Simulation summary

| Formula | Symmetry | Method | Result |
|---|---|---|---|
| AgScV2O7 | C2 | r2SCAN meta-GGA | mean on site force constant (Ag) 53 N/m; mean on site force constant (Sc) 212 N/m; mean on site force constant (V) 756 N/m; mean on site force constant (O) 236 N/m |
| MgCoO$_2$ | P2$_1$/m | r2SCAN+U | mean on site force constant (Mg) 179 N/m; mean on site force constant (Co) 180 N/m; mean on site force constant (O) 175 N/m |